DFT results

* amorphous InGaZnO4, O atom (bonded to 1 In, 1 Ga and 2 Zn; 2.92 Å from the defect) at an O vacancy holding one H (charge -1; as H on metal; the missing O was bonded to 2 In, 1 Ga and 1 Zn; nearest metals In at 1.6 Å, In at 2.0 Å, Zn at 2.2 Å, Ga at 3.3 Å and Ga at 3.4 Å): r2SCAN meta-GGA (remark: not checked against measurements; a learned potential made the glass; metals trap two of the electrons, and in HSE06 such forms are almost never as stable as charge +1; without the cell's charged background, about 0.2 eV higher per unit of positive charge; with the core hole its sign may differ) initial-state O 1s core-level shift (CLS) from the mean O binding energy in the defect-free film -0.04 eV, initial-state O 1s core-level shift (CLS) from the same atom's binding energy in the pristine structure -0.09 eV
* a-In–Ga–Zn–O with cation ratio In:Ga:Zn = 5:1:3, O atom (bonded to 2 In and 2 Zn; 3.56 Å from the defect) at an O vacancy holding two H (charge +2; as one H on metal and a hydroxyl; the missing O was bonded to 2 In and 1 Zn; nearest metals In at 2.0 Å, In at 2.1 Å, Zn at 2.3 Å, In at 3.2 Å and Zn at 3.3 Å): r2SCAN meta-GGA (remark: not checked against measurements; a learned potential made the glass; without the cell's charged background, about 0.2 eV higher per unit of positive charge; with the core hole its sign may differ) initial-state O 1s core-level shift (CLS) from the mean O binding energy in the defect-free film 0.18 eV, initial-state O 1s core-level shift (CLS) from the same atom's binding energy in the pristine structure 0.03 eV
* amorphous Ga2O3, O atom (bonded to 3 Ga; 2.92 Å from the defect) at an O vacancy holding one H (charge +1; as H on metal; the missing O was bonded to 3 Ga; nearest metals Ga at 1.8 Å, Ga at 2.0 Å, Ga at 2.3 Å, Ga at 3.1 Å and Ga at 3.2 Å): r2SCAN meta-GGA (remark: not checked against measurements; a learned potential made the glass; without the cell's charged background, about 0.2 eV higher per unit of positive charge; with the core hole its sign may differ) initial-state O 1s core-level shift (CLS) from the mean O binding energy in the defect-free film -0.43 eV, initial-state O 1s core-level shift (CLS) from the same atom's binding energy in the pristine structure -0.48 eV
* a-In–Ga–Zn–O with cation ratio In:Ga:Zn = 2:1:1, O atom (bonded to 3 In and 1 Zn; 3.25 Å from the defect) at interstitial H (charge -1; as a hydroxyl; nearest metals Ga at 2.3 Å, Zn at 2.5 Å, In at 2.7 Å, In at 2.8 Å and Zn at 2.8 Å): r2SCAN meta-GGA (remark: not checked against measurements; a learned potential made the glass; it may ionize in a larger cell; metals trap two of the electrons, and in HSE06 such forms are almost never as stable as charge +1; includes a lasting rearrangement of the glass; without the cell's charged background, about 0.2 eV higher per unit of positive charge; with the core hole its sign may differ) initial-state O 1s core-level shift (CLS) from the mean O binding energy in the defect-free film 0.01 eV, initial-state O 1s core-level shift (CLS) from the same atom's binding energy in the pristine structure -0.49 eV